Calculated properties

zincblende InSb [F-43m], neutral vacant antimony site (Va_Sb), 32-atom simulation cell, Sb-rich chemical potentials
functional: LDA
E_f: 2.4 eV

Ga3InSe3S [P3m1], neutral indium self-interstitial (In_i), 32-atom supercell, elemental reference states
functional: PBE+D3(BJ)
E_f: 1.7 eV

AlGaSc2O6 [R3], neutral vacant oxygen site (Va_O) (site 2 of 2), 40-atom supercell, elemental reference states
functional: MACE-MPA-0 (machine-learned potential)
E_f: 5.7 eV

MnP-type PdSi, neutral vacant silicon site (Va_Si), 32-atom simulation cell, Si-rich chemical potentials
functional: PBEsol
E_f: 1.1 eV

ordered Ga0.5Al1.5O3 [R3], neutral vacant aluminum site (Va_Al) (site 2 of 3), 40-atom supercell, elemental reference states
functional: SevenNet-0 (machine-learned potential)
E_f: 11.4 eV

Pb2K [Fd-3m], neutral vacant potassium site (Va_K), 24-atom simulation cell, K-rich chemical potentials
functional: PET-OMat-S (machine-learned potential)
E_f: 1.0 eV

BiSbTe3, neutral antisite bismuth on the antimony sublattice (Bi_Sb) in a sheet, 20-atom supercell, elemental reference states
functional: SCAN
remark: doubtful: it includes the strain energy of another functional's geometry
E_f: -0.1 eV

ordered Ga0.5Al0.5P [P-4m2], neutral antisite aluminum on the gallium sublattice (Al_Ga), 32-atom supercell, elemental reference states
functional: PET-MAD-S 1.6 (machine-learned potential)
E_f: -0.4 eV

Sc2InAlN4 [Pmmm], neutral In vacancy, 32-atom cell, from the pure elements
functional: PET-MAD-S 1.6 (machine-learned potential)
E_f: 4.1 eV

RuCuAl2 [P4/mmm], neutral Ru-on-Cu antisite, 32-atom cell, from the pure elements
functional: PBE
E_f: -1.1 eV

ordered Zn0.25Cd0.75S [P-43m], neutral cadmium self-interstitial (Cd_i), 32-atom supercell, elemental reference states
functional: PBEsol
E_f: 2.5 eV

Si [I-43m], neutral Si vacancy (site 4 of 4), 46-atom cell, from the pure elements
functional: SevenNet-0 (machine-learned potential)
E_f: 1.8 eV

MgCl2 [P42/mnm], neutral vacant chlorine site (Va_Cl), Mg-rich chemical potentials, 24 atoms per supercell, biaxial ε∥ = -1% in (001)
functional: PBE
E_f: 1.5 eV

Al5GaAs2Sb4 [C2], neutral As-on-Al antisite (site 2 of 5), 36-atom cell, from the pure elements
functional: LDA
E_f: 1.5 eV

ordered CdSe0.625Te0.375 [Cm], neutral vacant selenium site (Va_Se) (site 3 of 5), 32-atom supercell, elemental reference states
functional: PBE
remark: doubtful: it includes the strain energy of another functional's geometry
E_f: 2.1 eV

GaIn2As2Sb [P3m1], neutral vacant indium site (Va_In) (site 4 of 4), 36-atom supercell, elemental reference states
functional: MACE-MPA-0 (machine-learned potential)
E_f: 1.1 eV